crystal	symmetry	system	method	remark	result
BeZnSi2P4	I-4	Ga on Be's site	a hydrogen-like model (on r2SCAN's band mass)	a hydrogen-like estimate	EC − ED (HSE06) 0.05 eV; deepest defect transition level measured from the nearer of the VBM and CBM (HSE06) 0.05 eV
(011̄1)-oriented trigonal V₄Ti₂O₉ surface	#165	-	r2SCAN+U	-	surface energy γ 1.67 J/m^2
cubic PdTb₁₆P₁₅	#229	-	r²SCAN	4f moments left out	magnetic moment per atom 0.00 Bohr magnetons per atom
Sc4Ni3Ru	P4/mmm	(104) surface, no spin	r²SCAN	-	surface energy γ 1.63 J/m^2
Ba24CrSi7O40	I-4m2	-	r2SCAN0	the magnetic order is undecided	maximum magnetic moment on an individual atom 1.52 μB; magnetisation μ0M 0.02 T
cubic ordered Mg₀.₂₅Hg₀.₇₅S	#215	-	the study of doping limits (r2SCAN+rVV10, against HSE06's band edges)	-	n-type Fermi-level limit below EC -0.42 eV; EF − EV at the p-type doping limit 0.36 eV
orthorhombic LuAsTe	#62	-	r²SCAN	-	cell volume per atom 24.2 Å3/atom
tetragonal tristrontium aluminate (Sr₃Al₂O₆)	#139	gap: HSE06, wavelength: 589, thickness: 500	r²SCAN	-	theoretical Kane energy at the minimum direct band gap 0.00 eV